Task: estimate the LAK on r²SCAN geometries result for a Zn atom (bonded to 4 O; 3.95 Å from the defect) at an O vacancy holding one H (charge +1; as H on metal; the missing O was bonded to 2 Ga and 1 Zn; nearest metals Zn at 2.2 Å, Ga at 2.2 Å, Ga at 2.4 Å, Zn at 2.8 Å and Ga at 3.2 Å) in amorphous InGaZnO$_4$ (remark: such values missed their lab check; a learned potential made the glass).
Answer: ⁶⁷Zn C_Q -24.0 MHz